Simulation summary

MgLaNi2Bi2 (space group P-3m1) / AM05 / mean density of states in a window of roughly ±0.2 eV centred on EF 0.603 states/eV per atom
CaMgCd2Al2 (space group P-3m1) / DFT-LDA / mean density of states in a window of roughly ±0.2 eV centred on EF 0.403 states/eV per atom
Ti5Ta (space group P-62m), +2.4% uniaxial strain along [0001] / r²SCAN / mean density of states in a window of roughly ±0.2 eV centred on EF 1.376 states/eV per atom / E(ε) − E(0) 5.573 meV/atom / uniaxial stress (tension positive) 3.975 GPa
ZrMoVN₃ (space group Imm2, No. 44) / AM05 / mean density of states in a window of roughly ±0.2 eV centred on EF 0.619 states/eV per atom
VFe₂Ni₃ (space group P4/mmm, No. 123), (001)-plane biaxial strain: +1.6% / r²SCAN / mean density of states in a window of roughly ±0.2 eV centred on EF 0.677 states/eV per atom / spin polarization ratio near the Fermi energy -23.90 % / max. atomic spin moment ms 2.874 μ_B
Pd2Ge (space group P4/nmm), -2.4% biaxial strain in the (001) plane / r²SCAN / mean density of states in a window of roughly ±0.2 eV centred on EF 0.165 states/eV per atom / E(ε) − E(0) 14.75 meV/atom / average in-plane stress (tensile positive) -6.628 GPa
UNiGa (space group P-62m) / r²SCAN / mean density of states in a window of roughly ±0.2 eV centred on EF 1.022 states/eV per atom / spin polarization ratio near the Fermi energy 57.32 % / max. atomic spin moment ms 1.978 μ_B
WPd₈ (space group I4/mmm, No. 139) / mTASK / mean density of states in a window of roughly ±0.2 eV centred on EF 0.639 states/eV per atom
Sc₄PAsBi₂ (space group P2/m, No. 10), (010)-plane biaxial strain: -1% / r2SCAN+rVV10 / mean density of states in a window of roughly ±0.2 eV centred on EF 0.206 states/eV per atom
Nb2AlN (space group P63/mmc) / AM05 / mean density of states in a window of roughly ±0.2 eV centred on EF 0.279 states/eV per atom
HfTi₅C₄ (space group P3m1, No. 156), under 8 GPa pressure / rev-vdW-DF2 / mean density of states in a window of roughly ±0.2 eV centred on EF 0.337 states/eV per atom
Mo₅Sn (space group Cmmm, No. 65) / AM05 / mean density of states in a window of roughly ±0.2 eV centred on EF 0.936 states/eV per atom
LaCo₂Ga₂ (space group P4/nmm, No. 129) / MS-B86bl / mean density of states in a window of roughly ±0.2 eV centred on EF 0.630 states/eV per atom
SrPd₂GaAl (space group I4̄m2, No. 119) / HSE / mean density of states in a window of roughly ±0.2 eV centred on EF 0.409 states/eV per atom
CuInOTe (space group P4/nmm, No. 129) / mTASK / mean density of states in a window of roughly ±0.2 eV centred on EF 0.286 states/eV per atom
Sc₅Ag₄Cd (space group P4/mmm, No. 123) / HSEsol / mean density of states in a window of roughly ±0.2 eV centred on EF 0.570 states/eV per atom
Ca₂TiRh₃ (space group R3̄m, No. 166) / LAK / mean density of states in a window of roughly ±0.2 eV centred on EF 0.701 states/eV per atom
Ca₄Pd₂Au (space group R3̄m, No. 166) / r2SCAN-L / mean density of states in a window of roughly ±0.2 eV centred on EF 0.438 states/eV per atom
SnZrSe₄ (space group C2/m, No. 12) / r2SCAN+rVV10 / mean density of states in a window of roughly ±0.2 eV centred on EF 0.189 states/eV per atom
Ta2Nb7 (space group C2/m) / HSE12s / mean density of states in a window of roughly ±0.2 eV centred on EF 1.203 states/eV per atom
TiIr₂Al₅ (space group I4/mmm, No. 139) / BEEF-vdW / mean density of states in a window of roughly ±0.2 eV centred on EF 0.433 states/eV per atom
InPbSb (space group P6₃mc, No. 186), (0001)-plane biaxial strain: +3% / GGA-PBEsol (remark: doubtful) / mean density of states in a window of roughly ±0.2 eV centred on EF 0.448 states/eV per atom
CrIr₅As (space group P4/mmm, No. 123) / WC / mean density of states in a window of roughly ±0.2 eV centred on EF 0.605 states/eV per atom / spin polarization ratio near the Fermi energy 20.16 % / max. atomic spin moment ms 1.121 μ_B
hexagonal uranium disilicide, +3% biaxial (101̄0) strain at constant perpendicular cell length / PBEsol+SOC / mean density of states in a window of roughly ±0.2 eV centred on EF 1.885 states/eV per atom / max. atomic spin moment ms 1.085 μ_B / maximum absolute m_orb over all atomic sites 1.596 μ_B
Ti₃Cu₂Al₄ (space group C2/m, No. 12) / GGA-PBEsol / mean density of states in a window of roughly ±0.2 eV centred on EF 0.625 states/eV per atom
Fe₂Pt (space group P3̄m1, No. 164), under 5 GPa pressure / optB86b-vdW / mean density of states in a window of roughly ±0.2 eV centred on EF 1.213 states/eV per atom / spin polarization ratio near the Fermi energy -75.84 % / max. atomic spin moment ms 2.758 μ_B
Y2FeC2 (space group C2/m), spins ferromagnetic / TM / mean density of states in a window of roughly ±0.2 eV centred on EF 0.567 states/eV per atom / spin polarization ratio near the Fermi energy 8.67 % / max. atomic spin moment ms 0.780 μ_B
CuZnAs (space group P63mc), -4.5% biaxial strain in the (11-20) plane / GGA-PBEsol / mean density of states in a window of roughly ±0.2 eV centred on EF 0.092 states/eV per atom / E(ε) − E(0) 32.14 meV/atom / average in-plane stress (tensile positive) -6.883 GPa
MgIr2Sn2 (space group P-3m1) / WC / mean density of states in a window of roughly ±0.2 eV centred on EF 0.407 states/eV per atom
LaRuFeSi₂ (space group I4̄m2, No. 119) / AM05 / mean density of states in a window of roughly ±0.2 eV centred on EF 0.564 states/eV per atom
Zn₄CdS₃Se₂ (space group R3m, No. 160) / r²SCAN / mean density of states in a window of roughly ±0.2 eV centred on EF 0.127 states/eV per atom
Mn₃Co₄Al (space group Cmmm, No. 65), (001)-plane biaxial strain: +2.25% / GGA-PBEsol / mean density of states in a window of roughly ±0.2 eV centred on EF 0.656 states/eV per atom / spin polarization ratio near the Fermi energy 85.08 % / max. atomic spin moment ms 2.716 μ_B / E(ε) − E(0) 10.63 meV/atom / average in-plane stress (tensile positive) 6.745 GPa